DFT results

crystal, symmetry, functional, result, experiment
TlSbO3, P-31m, r2SCAN+rVV10, density 5.45 g/cm³; energy above competing phases 33 meV/atom; cohesive energy 4.14 eV/atom, -
CsSnCl3, R-3, DFT-PBE, density 2.74 g/cm³; energy above competing phases 18 meV/atom; cohesive energy 3.12 eV/atom, "CsSnCl3 (monoclinic, P21/c): density = 3.46 g/cm³ (single crystal, X-ray density)"
GaAsO4, C2/m, r2SCAN+U, density 5.19 g/cm³, "GaAsO4 (hexagonal, P3121): density = 4.2 g/cm³"
ThTe2Se, P21/m, DFT-r2SCAN, density 6.93 g/cm³; energy above competing phases -5 meV/atom; cohesive energy 4.60 eV/atom, -
cesium selenide (Cs2Se), Fm-3m, DFT-PBE, density 3.72 g/cm³; energy above competing phases -176 meV/atom; cohesive energy 2.43 eV/atom, "Cs2Se (phase not stated): density = 4.39 g/cm³ (pycnometric), cohesive energy = 2.85 eV per atom (heats of formation)"
η-TiNi3, -, DFT-r2SCAN, density 8.17 g/cm³; cohesive energy 5.13 eV/atom; states at Fermi level 0.17 per eV per atom, -
lanthanum copper silver hydride (LaCu2Ag3H2), Cmmm, DFT-r2SCAN, density 8.18 g/cm³; cohesive energy 3.22 eV/atom; states at Fermi level 0.422 per eV per atom, -
barium lead tungsten oxide (Ba2PbWO6), I4/m, DFT-r2SCAN, density 7.85 g/cm³; energy above competing phases 66 meV/atom; cohesive energy 5.73 eV/atom, -
α-Cr2O3, -, DFT-r2SCAN, density 5.24 g/cm³; energy above competing phases -170 meV/atom; cohesive energy 5.53 eV/atom, "density = 5.2 g/cm³ (hexagonal), cohesive energy = 2680.4 kJ/mol, or 5.5561 eV per atom (standard enthalpy of atomisation at 298 K)"
silver barium sulfide (Ag2BaS2), P-3m1, r2SCAN+rVV10, density 5.86 g/cm³; energy above competing phases 10 meV/atom; cohesive energy 4.00 eV/atom, -
VO2Cl, Ima2, r2SCAN+U, density 3.16 g/cm³; energy above competing phases 58 meV/atom, "VO2Cl (phase not stated): density = 2.29 g/cm³ (293 K, pycnometry)"
ruthenium rhenium oxide (RuReO4), P2/c, DFT-PBEsol, density 9.54 g/cm³; states at Fermi level 0.65 per eV per atom, -